formula  symmetry  case  method  result
La3AsO3  C2/m  600 K  r²SCAN  median speed (heat carriers along the best direction) 1.7 km/s; median lifetime (heat carriers along the best direction) 2.5 ps
Rb6OBr4  R-3c  300 K  r²SCAN+rVV10  lattice thermal conductivity 0.40 W/(m K); isotopically pure lattice thermal conductivity 0.40 W/(m K); lattice thermal conductivity in 100 nm grains 0.37 W/(m K); lattice thermal diffusivity 0.35 mm²/s; isochoric heat capacity 1.13 MJ/(m³ K); heat capacity weighted anharmonic linewidth percent of frequency 5.4